{"formula": "gas-phase reaction Pd(triaz)2 → Pd(triaz) + triaz", "case": "triaz: 1,3-diisopropyltriazenido", "xc": "PBE0-D3(BJ)", "shortest Pd-N bond length to the leaving ligand in the reactant [Å]": 2.015, "longest Pd-N contact to the leaving ligand before dissociation, in the reactant [Å]": 2.044, "total Wiberg-Mayer bond order to the leaving ligand": 0.93, "net charge on the dissociating ligand in the undissociated reactant from Bader analysis [e]": -0.37, "ΔE_elec for dissociation into unrelaxed fragments [kJ mol⁻¹]": 376}